Simulation summary

zinc-blende GaP (F-43m), Pt on Ga's site, in its lowest form at each charge
functional: DFT (r2SCAN)
remark: the spin is unsure; not checked against measurements
minimum eigenvalue of the elastic dipole tensor P(q = +1), electron chemical potential at the VBM (positive for a defect that expands the host): -4.2 eV
elastic dipole tensor, middle principal component, q = +1, E_F at VBM, positive if the defect expands the lattice: -4.2 eV
highest principal component of the elastic dipole tensor, P_max (charge state +1, Fermi level at the valence band maximum, positive for expansion of the host): 5.9 eV

bare Mo(110) surface, band of the C-C stretch of CH bonded to two C and Mo (mixed with the bend of CH bonded to two C and Mo; the highest in wavenumber of 3 such; one mode per cell) at the reacting site after the step C5H5* → C5H4* + H* (earlier: Cp is adsorbed alone), supercell cross-section 1.1 nm²
functional: DFT-PBEsol
remark: not checked against measurements; the product may have lower forms
surface-normal component of the infrared intensity per cell: 0.0 km/mol

Pt-Al compound PtAl2 (Fm-3m), CaF2-type, (100) biaxial tension, equal in-plane strains, zero out-of-plane normal stress
functional: DFT-PBEsol
remark: past the first instability in r2SCAN
average biaxial true stress at 24% equibiaxial strain: 23.7 GPa
average biaxial true stress at 26% equibiaxial strain: 23.7 GPa
average biaxial true stress at 28% equibiaxial strain: 23.6 GPa
average biaxial true stress at 30% equibiaxial strain: 23.3 GPa
average biaxial true stress at 32% equibiaxial strain: 22.8 GPa

Ge-doped MgZnO2 (Pmc2₁) with 3.12% of the Mg sites replaced by Ge (6.6×10²⁰ cm⁻³), ordered alloy, neutral dopants in a periodic supercell, undoped r2SCAN lattice parameters, without SOC
functional: LAK on r2SCAN geometries
remark: not checked against measurements
calculated bandgap of the undoped material: 2.854 eV

V_O defect in amorphous In-Ta oxide, In/Ta = 5/1, averaged across sites
functional: hybrid DFT (HSE06)
remark: a learned potential made the glass; probably too shallow; leaves out levels buried in the valence band, so may be too shallow; some of its traps are shallow in r2SCAN, and may ionise in a larger cell
occupied Kohn–Sham defect level relative to the CBM, q = 0: -1.25 eV

clean ZrN(100) surface after uptake of 19.1 O atoms/nm², 0.84 nm^2 surface supercell
functional: r2SCAN+rVV10
remark: a rebuilt layer, which a real surface needn't reach; from a provisional projection; the slab may be too thin
back-bond strength as mean ICOHP before modification, Zr–N bonds that stay intact at surface Zr bonding to 1 added O: -3.19 eV
⟨ICOHP⟩ of intact Zr–N backbonds, after modification, surface Zr with 1 added O: -3.52 eV

Zn-precovered Ru(0001) (15.7 Zn per nm²) with adsorbed RuCl4, cell cross-section 1.02 nm^2
functional: RPBE//rev-vdW-DF2
remark: the same calculation in rev-vdW-DF2 missed its lab check on clean surfaces
binding energy to the surface (negative if bound): -1.88 eV

gas-phase reaction GaFI2 + HI → GaI3 + HF
functional: r2SCAN-D4//ωB97X-D3(BJ)
remark: the same calculation in ωB97M-V missed its lab check on activation energies
ΔH‡(298 K) relative to separated reactants on the singlet surface: -23.6 kJ/mol

alpha-Al2O3 (R-3c), zinc-zirconium pair (Zn(Al)–Zr(Al)), most favourable atomic arrangement for each defect charge
functional: HSEsol
remark: not checked against measurements
P_min (q = 0), lowest principal value of the elastic dipole tensor P_ij (P > 0 for expansion): 21.2 eV
middle principal value of the elastic dipole tensor P_ij at q = 0 (positive = expands the crystal): 27.9 eV
elastic dipole tensor, max. principal value (q = 0, > 0 for expansion): 27.9 eV

V_O defect in the vicinity of the interface between HfO2 and the Ga-terminated (001) surface of GaAs, 0.4 Å into the amorphous HfO2 from interface 2, the lower cation-terminated (001) face of GaAs against HfO2, at a site bonded to 2 Ga + 1 Hf
functional: hybrid DFT (HSE06)
remark: one site in one model
spin-only total magnetic moment of the supercell, charge state -1: 1 Bohr magnetons
smallest Ga-Ga interatomic distance across the vacant site (charge state -1): 2.75 Å
Hirshfeld spin moment of the Ga atom carrying the most spin, charge state -1: 0.21 Bohr magnetons

a-Ga-Zn-O (cation ratio Ga:Zn = 1:1), O atom (bonded to 2 Ga and 1 Zn; 2.41 Å from the defect) at interstitial H (charge -1; as a hydroxyl; nearest metals Zn at 2.4 Å, Zn at 2.5 Å, Ga at 2.6 Å, Ga at 2.8 Å and Zn at 3.0 Å)
functional: LAK on r2SCAN geometries
remark: such values missed their lab check; a learned potential made the glass; metals trap two of the electrons; includes a lasting rearrangement of the glass
electric quadrupole coupling constant C_Q of the O-17 nucleus: 4.68 MHz

(101) surface of α-cristobalite SiO2 with 4.9 Q³ silanols/nm², band of the O-H stretch of weakly hydrogen-bonded OH bonded to Hf and Si (one mode per cell) at the reacting site after the step O-HfBr3* + NH3 → O-HfBr2(NH2)* + HBr (earlier: HfBr4 binds at O-H and loses Br as HBr), supercell cross-section 1.6 nm²
functional: r2SCAN+rVV10
remark: the product may have lower forms
bond length averaged over the stretching bonds: 0.971 Å
Cartesian spring constant between the bonded atoms along the internuclear axis: 45.5 eV/Å²
H···Br hydrogen-bond length: 2.69 Å